First-principles data

compound & space group & case & theory & remark & result \\
\hline
MgO$_{3}$Si perovskite & - & substitutional As impurity at the O site (4-fold site), 1 of 24 replaced & HSE06 & - & substitution energy 11.20 eV \\
MoTa$_{3}$(110) & Fm-3m, #225 & 9.2 Å slab & HSE06 & doubtful: it includes the strain energy of another functional's geometry & surface energy 2.67 J/m2 \\